Ru$_3$V$_2$Mg (P4/mmm), Va$_\text{V}$ (q = 0), under vanadium-rich conditions
functional: DFT-r2SCAN
defect formation energy: 2.74 eV

Ge2Se3 (P21/c), neutral Se vacancy, Se-rich
functional: r²SCAN+rVV10
defect formation energy: 1.26 eV

Al$_2$SiTe (I$\bar{4}$2d), V$_\text{Te}$ (q = 0), under tellurium-rich conditions
functional: r²SCAN+rVV10
defect formation energy: 3.94 eV

pyrophanite (TiMnO$_3$), V$_\text{O}$ (q = 0), under oxygen-rich conditions
functional: r²SCAN0
defect formation energy: 6.00 eV

L12 Pt3Cu (Pm-3m), neutral Pt vacancy, Pt-rich
functional: r²SCAN+rVV10
defect formation energy: 1.59 eV

Pt3Ga7 (Im-3m), neutral Pt vacancy, Pt-rich
functional: DFT-r2SCAN
defect formation energy: 2.65 eV

ZnSiF$_6$ (R$\bar{3}$), V$_\text{Si}$ (q = 0), under silicon-rich conditions
functional: r²SCAN+rVV10
defect formation energy: 20.18 eV

Bi$_2$WO$_{10}$Te$_2$ (C2/c), V$_\text{Te}$ (q = 0), under tellurium-rich conditions
functional: r²SCAN+rVV10
defect formation energy: 6.11 eV

ZrCu$_4$S$_4$ (I$\bar{4}$2m), V$_\text{Cu}$ (q = 0), under copper-rich conditions
functional: DFT-r2SCAN
defect formation energy: 0.38 eV

B2 ZnAu (Pm$\bar{3}$m), V$_\text{Zn}$ (q = 0), under zinc-rich conditions
functional: DFT-r2SCAN
defect formation energy: 0.53 eV

ordered Cd$_{0.5}$Zn$_{0.5}$Se (P$\bar{4}$m2), V$_\text{Se}$ (q = 0), under selenium-rich conditions
functional: r²SCAN+rVV10
defect formation energy: 2.98 eV

Cs2AgNbTe4 (Fddd), neutral Te vacancy, Te-rich
functional: r²SCAN+rVV10
defect formation energy: 2.86 eV

FeHf$_4$N$_2$ (Cmcm), V$_\text{N}$ (q = 0), under nitrogen-rich conditions
functional: DFT-r2SCAN
defect formation energy: 4.20 eV

Y2Pt3In5 (Cmc21), neutral Y vacancy, Y-rich
functional: DFT-r2SCAN
defect formation energy: 2.64 eV

KBa3Pt8 (R3m), neutral Ba vacancy, Ba-rich
functional: DFT-r2SCAN
defect formation energy: 2.45 eV

AlSc$_2$Te (Cmcm), V$_\text{Al}$ (q = 0), under aluminum-rich conditions
functional: DFT-r2SCAN
defect formation energy: 2.33 eV

Be$_2$Rh$_7$Th$_3$ (R$\bar{3}$m), V$_\text{Th}$ (q = 0), under thorium-rich conditions
functional: DFT-r2SCAN
defect formation energy: 1.15 eV

Fe$_4$MnTi (F$\bar{4}$3m), V$_\text{Fe}$ (q = 0), under iron-rich conditions
functional: DFT-r2SCAN
defect formation energy: 2.19 eV

Al$_{16}$Pd$_7$Zr$_6$ (Fm$\bar{3}$m), V$_\text{Pd}$ (q = 0), under palladium-rich conditions
functional: DFT-r2SCAN
defect formation energy: 2.85 eV

Ni$_7$GdO$_{12}$ (Im$\bar{3}$), V$_\text{O}$ (q = 0), under oxygen-rich conditions
functional: r²SCAN+U
defect formation energy: 1.54 eV

ZrMoN2 (P63/mmc), neutral N vacancy, N-rich
functional: DFT-r2SCAN
defect formation energy: 1.12 eV

Ti3Zn3N (Fd-3m), neutral N vacancy, N-rich
functional: DFT-r2SCAN
defect formation energy: 4.77 eV

ZnInAlO4 (R3m), neutral O vacancy, O-rich
functional: DFT-r2SCAN
defect formation energy: 4.59 eV

2H-NbLiS$_2$, V$_\text{S}$ (q = 0), under sulfur-rich conditions
functional: DFT-r2SCAN
defect formation energy: 3.96 eV

Zr$_3$ON (R$\bar{3}$), V$_\text{N}$ (q = 0), under nitrogen-rich conditions
functional: DFT-r2SCAN
defect formation energy: 3.66 eV

SnCdCu$_2$Te$_2$S$_2$ (Fmm2), V$_\text{S}$ (q = 0), under sulfur-rich conditions
functional: r²SCAN+rVV10
defect formation energy: 1.96 eV

InSc$_2$N (Cmcm), V$_\text{In}$ (q = 0), under indium-rich conditions
functional: DFT-r2SCAN
defect formation energy: 1.54 eV

ordered MgTe$_{0.8}$S$_{0.2}$ (I$\bar{4}$), V$_\text{Mg}$ (q = 0), under magnesium-rich conditions
functional: r²SCAN+rVV10
defect formation energy: 4.40 eV

ZnGaAlO4 (Imma), neutral O vacancy, O-rich
functional: DFT-r2SCAN
defect formation energy: 5.52 eV

TaTiC$_2$ (P4/mmm), V$_\text{C}$ (q = 0), under carbon-rich conditions
functional: DFT-r2SCAN
defect formation energy: 0.66 eV

ScAgZn4 (F-43m), neutral Zn vacancy, Zn-rich
functional: DFT-r2SCAN
defect formation energy: 0.52 eV

irarsite (IrAsS) (P2$_1$3), V$_\text{As}$ (q = 0), under arsenic-rich conditions
functional: DFT-r2SCAN
defect formation energy: 4.74 eV